Simulation summary

ordered Ga0.5Al0.5P [P-4m2], (100) surface, GaP-terminated, with AlP beneath, from the bulk band edges / HSE06 / IP: 6.03 eV
Mg2CdZnS4 [I-42m], interstitial H / r2SCAN with HSE06 band edges / (−1/+1) thermodynamic transition level above the valence band edge: 2.31 eV / (−1/+1) thermodynamic transition level below the conduction band edge: 1.15 eV
Cs3SbS4·H2O [P21/c], (100) surface, S-terminated, with Cs beneath, from the bulk band edges / HSE06 / E_vac − E_CBM: 2.37 eV
DyPS4 [I41/acd], substitutional Cl impurity at the S site (Cl_S), 32g site at (0.09, 0.11, 0.0), under growth conditions most favorable to the defect / r2SCAN with HSE06 band edges (remark: further charges may be stable) / energy of formation for net charge +1 with the electron chemical potential at the VBM: -0.44 eV / energy of formation for net charge 0 with the electron chemical potential at the VBM: 1.40 eV / energy of formation for net charge -1 with the electron chemical potential at the VBM: 3.21 eV
wurtz-stannite AgCd2GaSe4 [Pmn21], (010) surface, ending in Se over Ag, from the bulk band edges / r2SCAN+rVV10 / IP: 6.03 eV
Zn2P2S6 [C2/m], vacancy on the P sublattice (V_P) / HSE06 / (0/+1) thermodynamic transition level above the valence band edge: 1.89 eV / (0/+1) thermodynamic transition level below the conduction band edge: 1.29 eV / (−1/0) thermodynamic transition level above the valence band edge: 1.91 eV / (−1/0) thermodynamic transition level below the conduction band edge: 1.27 eV / (−3/−1) thermodynamic transition level above the valence band edge: 2.12 eV / (−3/−1) thermodynamic transition level below the conduction band edge: 1.05 eV
Cr3GaZn2Te8 [R-3m], (01-12) surface, terminated by a half layer of Cr2Te4, with Zn beneath / r2SCAN+rVV10 / outward relaxation of surface Cr atoms relative to the slab center: -0.22 angstrom
C14 HfAl2 [P63/mmc], neutral Al vacancy, site 2a at 0 0 0, Al-rich / r²SCAN / ΔE_f: 1.76 eV
BaDy2PdO5 [P4/mbm], (001) surface, ending in half a plane of O over Dy2O, from the bulk band edges / r²SCAN (remark: 4f levels left out) / IP: 6.22 eV
HgAg2SiS4 [Pmn21], vacancy on the Ag sublattice (V_Ag) / r2SCAN with HSE06 band edges / (0/+1) thermodynamic transition level above the valence band edge: 0.05 eV / (0/+1) thermodynamic transition level below the conduction band edge: 1.61 eV / (−1/0) thermodynamic transition level above the valence band edge: 0.07 eV / (−1/0) thermodynamic transition level below the conduction band edge: 1.58 eV
SrTiP2O8 [C2/m], (101) surface, terminated by 2 O, with 2 O and P beneath, from the bulk band edges / HSE06 / IP: 8.77 eV
ordered MgTe0.2Se0.8 [I-4m2], Mg vacancy hopping, ion charge: 2, path: the easiest that leads in all three directions / r2SCAN+rVV10 on a learned potential's paths / energy barrier for 3D migration: 0.86 eV